[optB88-vdW] Sc3Te2Se2 (P-1), Ga substituting for Sc (next to 3 Se and 3 Te), 1 in 12: electronic DOS in a window of about ±0.4 eV centered on the Fermi energy = 0.320 states/eV per atom
[PBEsol+DMFT] Mn2TiSe4 (Cm): highest long-lived on-site d-electron moment in the paramagnetic (PM) phase = 4.708 Bohr magnetons, largest unscreened (instantaneous) d-shell local moment = 4.740 Bohr magnetons
[MACE-MPA-0 (machine-learned potential)] TiVMo6 (P4/mmm), Zr substituting for V, 1 in 4: substitution energy E_sub = 0.53 eV
[r2SCAN+D3(BJ)-ATM] Ti6PtIn (Pm-3), neutral interstitial C atom (C_i), 32-atom simulation cell: electronic DOS in a window of about ±0.4 eV centered on the Fermi energy = 1.022 states/eV per atom